Formula, Symmetry, Case, Theory, Remark, net spin moment [μ_B/atom], observed
CrHf4C2Te, "P-6m2, #187", lattice parameters set to Hf4AlC2Te values, GGA-PBEsol, -, 0.3, -
RuTl2Cl2Br4, "C2/m, #12", -0.75% equibiaxial strain in (010), GGA-PBEsol, -, 0.2, -
AuNi3, "I4/mmm, #139", lattice parameters set to Ni3Cu values, r²SCAN, -, 0.4, "unstrained Ni0.75Au0.25 (alloy, Fm-3m): saturation moment per atom 0.32 μB (quenched solid solution, from saturation magnetisation extrapolated to 0 K)"
USn3, Pm-3m, -, PBEsol+SOC, not the ground state; doubtful, 0.2, -